Simulation summary

Compound; Space group; System; Method; Remark; Result
O-exchanged, initially bare NbN(100) (5.2 N nm⁻² replaced); -; 0.78 nm² cell; r2SCAN+rVV10; the slab may be too thin; "avg. Bader partial charge prior to modification, surface Nb binding 1 added O 1.68 e; post-modification mean Bader charge of surface Nb bound to 1 added O 1.59 e; average initial length of the Nb–N back bonds left unbroken by the modification, for surface Nb atoms that bond to 1 added O 2.235 Å; mean Nb–N back-bond length after modification, intact back bonds of surface Nb bonded to 1 added O 2.214 Å"
one H atom on free-standing monolayer h-BN with a Stone-Wales defect; -; the relaxed defect's two sides differ, and one is called the upper; rev-vdW-DF2 on r2SCAN+rVV10 geometries; "r2SCAN+rVV10 missed the one such barrier measured; the atom heals the defect; partly strain, at r2SCAN+rVV10's lattice constant"; "energy at the permeation saddle point (free-atom limit taken as zero) 0.31 eV; energy at the through-sheet transition state with respect to half a H2 molecule 2.73 eV; relative energy of the penetration transition state, pristine-sheet adatom reference 0.38 eV"
wurtzite ZnO; P63mc; Cu on Zn's site next to S on O's site, charge +1, spin 1, about Cs symmetry, nucleus: O with 4 Zn at 1.95 to 1.98 Å, 5.34 Å from the atom with the most spin, mean of 2 alike; HSE; -; "isotropic hyperfine interaction with the oxygen-17 nucleus -2.90 MHz; axial component of the ¹⁷O hyperfine tensor, (A∥ − A_iso)/2 -1.96 MHz; ¹⁷O quadrupole coupling constant -0.57 MHz; η_EFG 0.06; site spin magnetisation (Voronoi-cell integration) 0.022 electrons; s contribution to the site's PAW-sphere spin magnetisation 0.001 electrons"
the reaction Ru(tmm)(CO)3* → Ru(tmm)(CO)2* + CO* on Ru(10-15) precovered with 2.4 tmm per nm²; -; 1.69 nm² cell, tmm: trimethylenemethane; RPBE//rev-vdW-DF2; "a ligand is bound by another atom than usual; the reactant is unbound in this method, so this means little"; activation energy from the adsorbed reactant 0.00 eV
adsorbed Ni monomer at a type-B step (triangular microfacet) on Rh(111); -; -; GGA-PBEsol; the same calculation in r2SCAN+rVV10 missed its lab check on metal adatoms; step-foot adsorption energy, E_ads = E(slab+atom) − E(slab) − E(atom) -5.109 eV
gaseous RhH(Me-amd)F(CO)2; -; Me-amd: N,N'-dimethylacetamidinate; ωB97X-D3(BJ); a species has a lower, rearranged form; permanent electric dipole moment (μ) 2.74 D
single germanium vacancy near the boundary between SiO2 and (110) Si0.75Ge0.25 pseudomorphically strained to silicon; -; 6.8 Å into the Si0.75Ge0.25 from interface 1, at a site bonded to 1 Ge + 3 Si; HSE; "one site in one model; a nearby site is lower; a lower state of another sort isn't counted; this method missed its lab check"; "Franck–Condon (vertical) charge transition level, 0 → -1, above the Si0.75Ge0.25 valence band edge 0.71 eV; reorganization energy in the final charge state, q = 0 → -1 0.21 eV; Franck–Condon (vertical) charge transition level, -1 → 0, above the Si0.75Ge0.25 valence band edge 0.29 eV; reorganization energy in the final charge state, q = -1 → 0 0.20 eV; mass-weighted displacement ΔQ between charge states 0 and -1 4.8 amu^½ Å"
amorphous In-Zn oxide (In:Zn = 1:5); -; "Zn atom (neighbours O at 1.92, 1.95 and 2.00 Å; H at 1.63 Å; nearest metal Zn at 2.64 Å; 1.63 Å from the defect) at interstitial H (charge -1; as H on metal; nearest metals Zn at 1.6 Å, Zn at 1.7 Å, Zn at 2.9 Å, Zn at 3.2 Å and Zn at 3.2 Å)"; r2SCAN ΔSCF; "not checked against measurements; a learned potential made the glass; usually not the lowest form at this charge; includes a lasting rearrangement of the glass; without the cell's charged background, about 0.2 eV higher per unit of positive charge"; Zn 2p chemical shift in binding energy, referenced to the average of all Zn sites in the defect-free film -0.03 eV
amorphous Ga-Zn oxide (Ga:Zn = 2:1); -; "O atom (bonded to 3 Ga and 1 Zn; 2.94 Å from the defect) at interstitial H (charge -1; as H on metal; nearest metals Ga at 1.5 Å, Zn at 2.4 Å, Ga at 2.5 Å, Ga at 2.9 Å and Ga at 3.3 Å)"; r²SCAN; "such values missed their lab check; a learned potential made the glass; usually not the lowest form at this charge; the sign means little, as η is near 1"; "nuclear quadrupole coupling constant C_Q of ¹⁷O -1.62 MHz; quadrupolar asymmetry 0.95"
B/Y co-doped rocksalt AlN with 8.33% B and 8.33% Y on the cation sites; -; stress-free, one quasi-random Al40B4Y4N48 cell; r2SCAN+rVV10; -; "effective coordination number of N 4.2; average bond length of N 1.897 Å"
polar orthorhombic (Pca21) HfO2 with Ce on 12.5% of the cation sites; -; (111) film at 0% biaxial strain, one quasi-random Hf28Ce4O64 cell, uniform polarization reversal with oxygen crossing the cation planes, through Pbcm; GGA-PBEsol; not checked against measurements; "polarization reversal barrier 166.6 meV per formula unit; energy difference between the reversed and initial states at fixed dopant positions -0.3 meV per formula unit; P_sp (half the switching charge along c) 71.5 μC cm⁻²"
clean GaSb(110); -; "reaction Ga(CH3)3(g) → Ga(CH3)2* + CH3* (dissociative adsorption; Ga(CH3)2 goes to the Sb atom and CH3 to the Ga atom) at two bonded surface atoms (bare Ga and bare Sb), 1.58 nm² cell"; transition-state theory on r2SCAN+rVV10; this method missed its lab check on barriers; "common logarithm of the barrier-crossing frequency per free site, in s⁻¹, from the gas at 1 Torr and 400 °C 3.6; common logarithm of the barrier-crossing frequency per free site, in s⁻¹, from the gas at 1 Torr and 550 °C 2.8; common logarithm of the barrier-crossing frequency per free site, in s⁻¹, from the gas at 1 Torr and 700 °C 2.3; lg(k/s⁻¹), adsorbed state → TS, at 400 °C 10.3; lg(k/s⁻¹), adsorbed state → TS, at 550 °C 10.6; lg(k/s⁻¹), adsorbed state → TS, at 700 °C 10.8"